DFT results

O_ad on acac/Ru(10-15) with an acac areal density of 1.8 nm⁻², 1.69 nm² cell, acac: acetylacetonate / rev-vdW-DF2 (remark: this method missed its lab check on clean surfaces; the clean surface's cell may differ in width) / E_ads − E_ads(clean surface), positive if weaker: -0.26 eV
N₂ adsorbed on the Rh(111) surface with 1.9 preadsorbed acetylacetonate ligands per nm², 1.57 nm² cell, acac: acetylacetonate / r²SCAN+rVV10//rev-vdW-DF2 (remark: the same calculation in rev-vdW-DF2 missed its lab check on clean surfaces; the slab's lower magnetic state isn't used; the clean surface's cell may differ in width) / E_ads − E_ads(clean surface), positive if weaker: -0.05 eV
Al(C2H5)3 adsorbed on Al-terminated γ-TiAl(110) precovered with 8.8 CH3 per nm², 1.37 nm² cell / rev-vdW-DF2 (remark: this method missed its lab check on clean surfaces; the surface itself rearranges; an adsorbed state may be short-lived; it may split as it lands; the layer has a lower arrangement that the search missed; the search may have missed a lower arrangement of the layer; may include a further rebuilding of the surface; the layer is metastable; it binds differently on the clean surface) / E_ads − E_ads(clean surface), positive if weaker: 0.28 eV
Ir(CH2CHCH2)(CO)3 adsorbed on Ir(111) precovered with 7.4 O per nm², 1.61 nm² cell / RPBE//rev-vdW-DF2 (remark: the same calculation in rev-vdW-DF2 missed its lab check on clean surfaces; a ligand is bound by another atom than usual; an adsorbed state may be short-lived; a bond is so stretched that an adsorbate may be little more than its pieces; it may split as it lands) / E_ads − E_ads(clean surface), positive if weaker: 1.61 eV
Co(iPr-dad)2 adsorbed on Co/Si-terminated CoSi(100) precovered with 15.4 Si per nm², 1.56 nm² cell, iPr-dad: 1,4-diisopropyl-1,4-diazabutadiene / optB88-vdW//rev-vdW-DF2 (remark: the same calculation in rev-vdW-DF2 missed its lab check on clean surfaces; the surface itself rearranges; an adsorbed state may be short-lived; the layer is metastable; it binds differently on the clean surface) / E_ads − E_ads(clean surface), positive if weaker: -0.53 eV
Co(iPr-dad)2 adsorbed on Si-terminated CoSi2(111) precovered with 6.1 Co per nm², 1.49 nm² cell, iPr-dad: 1,4-diisopropyl-1,4-diazabutadiene / RPBE//rev-vdW-DF2 (remark: the same calculation in rev-vdW-DF2 missed its lab check on clean surfaces; it binds differently on the clean surface) / E_ads − E_ads(clean surface), positive if weaker: -0.21 eV
SiHI2 adsorbed on Si-terminated NbSi2(10-12) precovered with 7.8 CH3 per nm², 1.53 nm² cell / rev-vdW-DF2 (remark: this method missed its lab check on clean surfaces; the surface itself rearranges; the layer rearranges into a higher form than its reference, and a lower one may exist; an adsorbate has partly split; an adsorbed state may be short-lived; may include a further rebuilding of the surface) / E_ads − E_ads(clean surface), positive if weaker: 0.89 eV
NO adsorbed on C₆H₆-precovered Mo(110) with 1.7 C₆H₆ per nm², 1.75 nm² cell / RPBE//rev-vdW-DF2 (remark: the same calculation in rev-vdW-DF2 missed its lab check on clean surfaces; the clean surface's cell may differ in width) / E_ads − E_ads(clean surface), positive if weaker: -0.07 eV
adsorbed WOCl₄ on tetragonal WSi₂(112) (Si termination, 7.2 H/nm² preadsorbed), 1.24 nm² cell / RPBE//rev-vdW-DF2 (remark: the same calculation in rev-vdW-DF2 missed its lab check on clean surfaces; the layer rearranges into a higher form than its reference, and a lower one may exist; an adsorbed state may be short-lived) / E_ads − E_ads(clean surface), positive if weaker: 0.96 eV
Si2H6 adsorbed on Si-terminated Mo3Si(110) precovered with 8.9 Si per nm², 1.35 nm² cell / rev-vdW-DF2 (remark: this method missed its lab check on clean surfaces; an adsorbate has partly split; it binds differently on the clean surface) / E_ads − E_ads(clean surface), positive if weaker: 1.26 eV
TaI₅ adsorbed on the CH₃-precovered Si-terminated TaSi₂(10-12) surface (6.5 CH₃/nm²), 1.53 nm² cell / rev-vdW-DF2 (remark: this method missed its lab check on clean surfaces; the surface itself rearranges; an adsorbed state may be short-lived; the clean surface was searched harder than the layer; it binds differently on the clean surface) / E_ads − E_ads(clean surface), positive if weaker: 1.92 eV
Ti(CH₃)Cl₃ adsorbed on the Cl-precovered Si-terminated C54-TiSi₂(111) surface (10.3 Cl/nm²), 1.36 nm² cell / optB88-vdW//rev-vdW-DF2 (remark: the same calculation in rev-vdW-DF2 missed its lab check on clean surfaces; the surface itself rearranges; the layer rearranges into a lower form than its reference; it may split as it lands; an adsorbed state may be short-lived; the layer has a lower arrangement that the search missed; may include a further rebuilding of the surface; it binds differently on the clean surface) / E_ads − E_ads(clean surface), positive if weaker: 0.57 eV
CH₃ adsorbed on the Cp-precovered, Al/Sc-terminated Al₃Sc(111) surface (3.0 Cp/nm²), 2.03 nm² cell / optB88-vdW//rev-vdW-DF2 (remark: the same calculation in rev-vdW-DF2 missed its lab check on clean surfaces; the surface itself rearranges; may include a further rebuilding of the surface; the clean surface's cell may differ in width) / E_ads − E_ads(clean surface), positive if weaker: 0.13 eV
C₆H₆ adsorbate on RuSi(110) in the CsCl structure, terminated by both Ru and Si, carrying 14.4 preadsorbed Si per nm², 0.97 nm² cell / optB88-vdW//rev-vdW-DF2 (remark: the same calculation in rev-vdW-DF2 missed its lab check on clean surfaces; it binds differently on the clean surface) / E_ads − E_ads(clean surface), positive if weaker: 0.00 eV
Cu(Me-amd) adsorbed on Al-terminated θ-CuAl2(001) precovered with 6.8 CH3 per nm², 1.46 nm² cell, Me-amd: N,N'-dimethylacetamidinate / optB88-vdW//rev-vdW-DF2 (remark: the same calculation in rev-vdW-DF2 missed its lab check on clean surfaces; the surface itself rearranges; the layer rearranges into a higher form than its reference, and a lower one may exist; an adsorbed state may be short-lived) / E_ads − E_ads(clean surface), positive if weaker: 0.95 eV
CH₂ adsorbed on Si-terminated PtSi(011) (axes b < a < c) precovered with 15.8 Si per nm², 1.58 nm² cell / optB88-vdW//rev-vdW-DF2 (remark: the same calculation in rev-vdW-DF2 missed its lab check on clean surfaces; an adsorbed state may be short-lived; the search may have missed a lower arrangement of the layer) / E_ads − E_ads(clean surface), positive if weaker: -0.65 eV
SiHI2 adsorbed on Si-terminated MnP-type RhSi(011) (axes b < a < c) precovered with 4.4 PF3 per nm², 1.58 nm² cell / r²SCAN+rVV10//rev-vdW-DF2 (remark: the same calculation in rev-vdW-DF2 missed its lab check on clean surfaces; an adsorbed state may be short-lived) / E_ads − E_ads(clean surface), positive if weaker: 1.59 eV